Crystal, Symmetry, Case, Theory, Remark, Result
Ba3 Pb4, Immm, -, SCAN+rVV10, doubtful: it includes the strain energy of another functional's geometry, formation enthalpy -0.74 eV atom⁻¹
As1 Cl5, P2_1/c, -, optPBE-vdW, -, harmonic mean of the directional hole effective masses 3.572 mₑ
Ge5 Sn1, P2_1/m, +0.5% equibiaxial strain in (001), GFN1-xTB (tight binding), -, E_strain 0.465 meV per atom; mean in-plane stress (negative in compression) 0.556 GPa
C38H22, P21/c, at 2 GPa, DD-RSH-CAM, -, "calculated direct gap Eg,dir 2.586 eV"